DFT results

Formula  Symmetry  System  Method  Remark  Result  experiment
trigonal SnHfSe3Te  P3m1, #156  -  rVV10  -  E_f -0.7 eV per atom  -
rhombohedral Zn4HgSSe4  R3m, #160  -  r2SCAN  doubtful  average lattice thermal conductivity at 300 K 1.874 W m-1 K-1; phonon thermal conductivity perpendicular to the c-axis at 300 K 2.506 W m-1 K-1; direction-averaged lattice contribution to the thermal conductivity at 300 K with every element isotopically pure 1.931 W m-1 K-1  -
orthorhombic AlZn2PdPt2Ti3  Amm2, #38  -  PBEsol  -  lowest zone-center optical phonon frequency (negative if imaginary) 80.66 cm⁻¹  -
4H-SiC  P63mc  -1% biaxial strain in the (10-10) plane  HSE06  -  calculated energy band gap 3.1 eV  unstrained SiC (4H, P63mc): band gap = 3.28 eV (300 K)
zinc-blende SiGe  -  -  HSE12s  -  mean atomic volume 21 Å³/atom  -
GaAl4N5  Immm  -  PET-OMat-S (machine-learned potential)  -  bulk elastic modulus 258 GPa  -
CrRu3  Pm-3m  -  SevenNet-l3i5 (machine-learned potential)  -  E_f 0.1 eV per atom  -
tetragonal Al3PdRh2  P4/mmm, #123  -  rMS-RPBEl  -  density of electronic states g(E) within roughly 0.2 eV on either side of the Fermi level 0.319 states/eV per atom  -
Mg2AuGaSe4  I-42m  at 8 GPa  r2SCAN  -  mean atomic volume 23 Å³/atom  -
rhombohedral Pd2LaSi  R-3m, #166  on the lattice of LaPd2Ga  PBEsol  -  lowest zone-center optical phonon frequency (negative if imaginary) 81.99 cm⁻¹  -
hexagonal VTiB4  P6/mmm, #191  2 + 2 superlattice  OFR2  -  mean atomic volume 8 Å³/atom  -
tetragonal Au3RhHf2  P4mm, #99  -  LAK  doubtful: it includes the strain energy of another functional's geometry  E_f -0.6 eV per atom  -
tetragonal Al6P5As  P-4m2, #115  -0.8% uniaxial strain along [001]  r2SCAN  -  lowest zone-center optical phonon frequency (negative if imaginary) 84.47 cm⁻¹; average lattice thermal conductivity at 300 K 55.97 W m-1 K-1; phonon thermal conductivity perpendicular to the c-axis at 300 K 65.60 W m-1 K-1; phonon thermal conductivity along the c-axis at 300 K 36.73 W m-1 K-1; direction-averaged lattice contribution to the thermal conductivity at 300 K with every element isotopically pure 55.97 W m-1 K-1  -
ZnWSe4  C2/c  -  r²SCAN+rVV10  -  mean atomic volume 25 Å³/atom  -
tetragonal NbLaO4  P4/nbm, #125  -  r2SCAN  -  lowest zone-center optical phonon frequency (negative if imaginary) 39.63 cm⁻¹  -
hexagonal BeLiP  P-6m2, #187  -  PET-MAD-S 1.6 (machine-learned potential)  without LO-TO splitting  highest-frequency Γ mode without LO–TO splitting 699 cm⁻¹  -